Formula	Symmetry	Theory	Result
K3Pb2PaS6	C2/m	r²SCAN+rVV10	closest Pa–S contact distance 2.67 Å; closest Pb–S contact distance 2.96 Å; closest K–S contact distance 3.12 Å
GaCrF5	Immm	r²SCAN+U	closest Ga–F contact distance 1.87 Å; closest Cr–F contact distance 1.94 Å
CaAg2NpS4	I-4m2	r2SCAN	closest Np–S contact distance 2.67 Å; closest Ag–S contact distance 2.73 Å; closest Ca–S contact distance 2.74 Å
La2Co2Ni15	R-3m	r2SCAN	closest Co–Co contact distance 2.29 Å; closest Ni–Ni contact distance 2.37 Å; closest La–Ni contact distance 3.00 Å
La3Au2	C2/m	r2SCAN	closest Au–Au contact distance 2.92 Å; closest La–Au contact distance 3.00 Å
Nb3SI3Br3Cl	P3m1	r²SCAN+rVV10	closest Nb–S contact distance 2.39 Å; closest Nb–Br contact distance 2.57 Å; closest Nb–Cl contact distance 2.80 Å; closest Nb–I contact distance 2.87 Å
BaPdAuGa2	P4/nmm	r2SCAN	closest Pd–Ga contact distance 2.55 Å; closest Au–Ga contact distance 2.68 Å; closest Ba–Pd contact distance 3.44 Å
CaPd8Ga4	I4/mmm	r2SCAN	closest Pd–Ga contact distance 2.58 Å; closest Ca–Pd contact distance 2.98 Å